{"formula": "ordered Hf0.5Zr0.5O2", "sg": "Pc, monoclinic", "case": "Ti_{Hf}–La_{Hf}, ordered alloy", "xc": "PBE0", "charge-state transition level (0/−) referenced to the VBM [eV]": 1.19, "charge-state transition level (−/2−) referenced to the VBM [eV]": 4.40, "charge-state transition level (2−/3−) referenced to the VBM [eV]": 5.62}
{"formula": "2H-WSe2", "sg": "P63/mmc", "case": "interstitial Ru", "xc": "r2SCAN+rVV10 with HSE06 band edges", "charge-state transition level (2+/+) referenced to the VBM [eV]": 0.22, "charge-state transition level (2+/+) under the CBM [eV]": 1.28, "charge-state transition level (+/0) referenced to the VBM [eV]": 0.50, "charge-state transition level (+/0) under the CBM [eV]": 1.00, "charge-state transition level (0/−) referenced to the VBM [eV]": 0.90, "charge-state transition level (0/−) under the CBM [eV]": 0.60}
{"formula": "stannite Cu2ZnSiTe4", "case": "point defect H_{i}", "xc": "HSE06", "charge-state transition level (+/−) referenced to the VBM [eV]": 0.35, "charge-state transition level (+/−) under the CBM [eV]": 0.79}
{"formula": "Ba2NdSbO6", "sg": "R-3, rhombohedral", "case": "point defect K_{Ba}", "xc": "r2SCAN with HSE06 band edges", "remark": "4f levels left out", "charge-state transition level (0/−) referenced to the VBM [eV]": 0.80, "charge-state transition level (0/−) under the CBM [eV]": 4.92}
{"formula": "CuInW2O8", "sg": "C2/c, monoclinic", "case": "point defect N_{O}, crystallographic site 8f, atomic coordinates (0.14, 0.05, 0.06)", "xc": "DD-RSH-CAM", "charge-state transition level (0/−) referenced to the VBM [eV]": 2.12, "charge-state transition level (0/−) under the CBM [eV]": 0.39}
{"formula": "LiCa7Ge3H3", "sg": "Pnma", "case": "H vacancy, site 4c at 0.25 0.25 0.04", "xc": "HSE06", "charge-state transition level (+/0) referenced to the VBM [eV]": 0.54, "charge-state transition level (+/0) under the CBM [eV]": 0.70, "charge-state transition level (0/−) referenced to the VBM [eV]": 1.16, "charge-state transition level (0/−) under the CBM [eV]": 0.08}
{"formula": "LaAlO3 (lanthanum aluminate)", "sg": "Cmcm, orthorhombic", "case": "point defect Al_{i}", "xc": "r2SCAN with HSE06 band edges", "remark": "further charges may be stable", "charge-state transition level (3+/+) referenced to the VBM [eV]": 4.37, "charge-state transition level (3+/+) under the CBM [eV]": 1.71}
{"formula": "delafossite AgScO2", "sg": "R-3m", "case": "interstitial H", "xc": "r2SCAN with HSE06 band edges", "charge-state transition level (+/−) referenced to the VBM [eV]": 2.44, "charge-state transition level (+/−) under the CBM [eV]": 1.07}
{"formula": "LiNbO3-type ZnSnO3", "sg": "R3c", "case": "Al on Zn's site", "xc": "HSE06", "charge-state transition level (+/0) referenced to the VBM [eV]": 3.13, "charge-state transition level (+/0) under the CBM [eV]": 0.01}
{"formula": "ordered Cd0.75Zn0.25Te", "sg": "P-43m, cubic", "case": "point defect Li_{Zn}", "xc": "r2SCAN+rVV10 with HSE06 band edges", "charge-state transition level (0/−) referenced to the VBM [eV]": 0.08, "charge-state transition level (0/−) under the CBM [eV]": 1.63}
{"formula": "rock-salt calcium selenide", "sg": "Fm-3m, cubic", "case": "point defect V_{Ca}", "xc": "r2SCAN+rVV10 with HSE06 band edges", "charge-state transition level (−/2−) referenced to the VBM [eV]": 0.84, "charge-state transition level (−/2−) under the CBM [eV]": 2.13}
{"formula": "MgB7 (magnesium heptaboride)", "sg": "Imma, orthorhombic", "case": "point defect V_{B}, 8h site at (0, 0.08, 0.18)", "xc": "HSE06", "charge-state transition level (−/2−) referenced to the VBM [eV]": 1.31, "charge-state transition level (−/2−) under the CBM [eV]": 0.85}
{"formula": "CaZn3O4", "sg": "Cm, monoclinic", "case": "point defect V_{Zn}, crystallographic site 2a located at 0.24, 0, 0.89", "xc": "HSE06", "remark": "further charges may be stable", "charge-state transition level (4+/2+) referenced to the VBM [eV]": 0.05, "charge-state transition level (4+/2+) under the CBM [eV]": 2.97, "charge-state transition level (2+/0) referenced to the VBM [eV]": 0.84, "charge-state transition level (2+/0) under the CBM [eV]": 2.18, "charge-state transition level (0/2−) referenced to the VBM [eV]": 1.38, "charge-state transition level (0/2−) under the CBM [eV]": 1.64}
{"formula": "ordered ZnTe0.5Se0.5", "sg": "P3m1, trigonal", "case": "point defect V_{Te}", "xc": "HSE06", "remark": "further charges may be stable", "charge-state transition level (2+/0) referenced to the VBM [eV]": 0.53, "charge-state transition level (2+/0) under the CBM [eV]": 0.97}
{"formula": "MgSiAsP", "sg": "Cc, monoclinic", "case": "point defect V_{P}", "xc": "HSE06", "remark": "further charges may be stable", "charge-state transition level (3+/+) referenced to the VBM [eV]": 0.24, "charge-state transition level (3+/+) under the CBM [eV]": 1.63, "charge-state transition level (+/0) referenced to the VBM [eV]": 0.93, "charge-state transition level (+/0) under the CBM [eV]": 0.93, "charge-state transition level (0/−) referenced to the VBM [eV]": 1.21, "charge-state transition level (0/−) under the CBM [eV]": 0.65}
{"formula": "ZnInGaO4 (indium gallium zinc oxide)", "sg": "R3m, rhombohedral", "case": "point defect Ir_{In}", "xc": "r2SCAN with HSE06 band edges", "charge-state transition level (3+/2+) referenced to the VBM [eV]": 0.40, "charge-state transition level (3+/2+) under the CBM [eV]": 2.61, "charge-state transition level (2+/+) referenced to the VBM [eV]": 1.04, "charge-state transition level (2+/+) under the CBM [eV]": 1.97, "charge-state transition level (+/0) referenced to the VBM [eV]": 1.94, "charge-state transition level (+/0) under the CBM [eV]": 1.07}